DFT results

We ran r2SCAN+rVV10 on the short-circuited Pt/o-Hf0.5Zr0.5O2/Pt heterostructure (polar Pca2_1 phase, all layers (111)-oriented) (6 cation planes thick, ordered alloy, fcc Pt strained to fit the film, abrupt single-domain model, polarization counted from cubic fluorite, with 1/2 O added for each outermost cation at its top interface, polarized toward the top interface, at the interface that the polarization points away from) (remark: not checked against measurements; an electrode reconstructed; the film became distorted at an interface) and found that its areal density of contacts from the film's O to the electrode's Pt is 6.6 per nm², its shortest length of contacts from the film's O to the electrode's Pt is 2.00 Å, its mean length of contacts from the film's O to the electrode's Pt is 2.08 Å, its areal density of contacts from the film's Hf to the electrode's Pt is 13.3 per nm², its shortest length of contacts from the film's Hf to the electrode's Pt is 3.09 Å and its mean length of contacts from the film's Hf to the electrode's Pt is 3.46 Å.